* diamond-cubic Ge (#227): r2SCAN ΔEf 0.00 eV/atom
* hexagonal tin telluride (SnTe) (#186), (11-28) slab: r²SCAN+rVV10 surface formation energy 0.42 J/m2
* orthorhombic Li-Mg-Bi compound LiMgBi (#65), (021) slab: r2SCAN (remark: perhaps lowered by a distortion) surface formation energy 0.17 J/m2
* hexagonal cesium cadmium arsenide (CsCdAs) (#194): r²SCAN+rVV10 computed band gap Eg 0.25 eV
* cubic tantalum cobalt boride (Ta3Co20B6) (#225): r2SCAN B0 264 GPa
* tetragonal WOCl4 (#79): BSE on r²SCAN O K-edge XLD 6.27 Mb, BSE core-exciton binding energy of the first O K-edge peak 1.8 eV
* tetragonal manganese arsenide (Mn2As) (#129): r2SCAN calculated density 6.52 g/cm3, decomposition energy (negative if stable) -3 meV atom⁻¹, cohesive energy per atom 3.47 eV/atom, density of states at the Fermi energy 0.42 per eV per atom
* monoclinic potassium lithium vanadium oxide (K2LiVO4) (#12): HSE06 computed smallest valence-to-conduction band separation at the same k-point 5.70 eV
* monoclinic RbK3Hg4Sb4Te10Se2 (#6): r2SCAN modulus of rigidity (G) 6 GPa, elastic modulus (E) 16 GPa
* orthorhombic Li2MgGeO4 (#31): r2SCAN mean atomic volume 10.7 A^3/atom
* TiGe2 (P6222), (10-11) surface: r2SCAN work function Φ 4.53 eV
* tetragonal strontium vanadium molybdenum oxide (Sr2VMoO6) (#123): r2SCAN mean atomic volume 12.0 A^3/atom
* trigonal Mg4B4O (#164), spin-orbit: if heavy: linear response in r²SCAN electron-phonon interaction constant λ 0.61
* GeSb2Se4 (R3m): r²SCAN+rVV10 ΔEf -0.23 eV/atom
* NaTaSi2O7 (Pc): r2SCAN ΔEf -2.95 eV/atom
* orthorhombic AlSbTe (#62), temperature: 600, bands: hse06, carriers: electrons, doping: 19: AMSET without the carriers' screening of phonons (r²SCAN's bands fitted to HSE06's, with spin-orbit coupling) POP share of the total electron scattering rate at 600 K (pure crystal) 62 %, 1/τ_POP (electrons, pure crystal, 600 K) 44.7 per ps, electrical conductivity at an electron concentration of 10¹⁹ cm⁻³ and 600 K (AMSET) 63 S/cm, n-type Seebeck coefficient S (10¹⁹ cm⁻³, 600 K, AMSET) -427 uV/K
* orthorhombic magnesium sulfide (MgS2) (#58): HSE06 computed band gap Eg 3.06 eV
* orthorhombic HfTeO4 (#29): r2SCAN electronic dielectric constant 4.86
* phenacite (Be2SiO4), temperature: 300: Boltzmann equation in the hybrid HSE06 average lattice thermal conductivity at 300 K from the Boltzmann transport equation (HSE06) 61.24 W/(m·K), HSE06-BTE phonon thermal conductivity at 300 K, minimised over all directions 51.14 W/(m·K), κL,max/κL,min at 300 K (HSE06, BTE) 1.59, HSE06 mean relative line width of the phonon modes at 300 K from the Peierls-Boltzmann equation 0.31 %, relative coherence contribution to the lattice thermal conductivity at 300 K (BTE, HSE06) 1.34 %
* tetragonal cadmium beryllium selenide (Cd4BeSe5) (#82), (310) slab: r²SCAN+rVV10 surface formation energy 0.63 J/m2
* Si20BC18N (Pmm2): r2SCAN modulus of rigidity (G) 198 GPa, elastic modulus (E) 457 GPa
* rhombohedral copper iron platinum oxide (CuFe2PtO4) (#166): r²SCAN+U B0 179 GPa
* ZnBe3Se4 (P63mc): HSE06 computed smallest valence-to-conduction band separation at the same k-point 3.72 eV, computed electronic band gap Eg with SOC included 3.57 eV
* MnAlAsO6 (P312), temperature: 300: r²SCAN+U four-phonon contribution to the total scattering rate of heat-carrying phonons at 300 K (BTE, r2SCAN+U) 2.2 %, thermal-conductivity-weighted median phonon mean free path Λ50 at 300 K (Boltzmann transport, r2SCAN with Hubbard U) 54.6 nm
* trigonal Re-Os-Ir compound Re6OsIr (#164), (01-11) slab: r2SCAN surface formation energy 3.56 J/m2
* NbMo2Tc3 (P-3m1), (01-12) surface: r²SCAN+rVV10 surface formation energy 3.31 J/m2
* monoclinic Na4B5C5 (#8): linear response in PBEsol electron-phonon interaction constant λ 0.94
* orthorhombic Ru-In compound RuIn2 (#70): r²SCAN+rVV10 ΔEf -0.05 eV/atom
* monoclinic ordered Mg0.5Zn0.5Br2 (#14): r2SCAN magnetic moment per atom 0.00 μ_B/atom
* orthorhombic ordered Mg0.5Zn0.5Sb (#29): r2SCAN ΔEf -0.21 eV/atom
* cubic barium niobium oxide (Ba3Nb4O12) (#229): r²SCAN+rVV10 B0 197 GPa
* monoclinic barium aluminum antimonide (Ba3Al2Sb4) (#15), temperature: 300: Boltzmann equation in r²SCAN Tr(κL)/3 at 300 K from DFT (r2SCAN) and the Boltzmann transport equation 0.85 W/(m·K), lowest directional κL at 300 K (r2SCAN, phonon BTE) 0.70 W/(m·K), κL anisotropy (max/min) at 300 K from the r²SCAN phonon BTE 1.43, average relative linewidth ⟨Γ/ω⟩ at 300 K from the r2SCAN phonon Boltzmann equation 2.18 %, off-diagonal share of the lattice thermal conductivity at 300 K from r2SCAN Boltzmann transport 15.70 %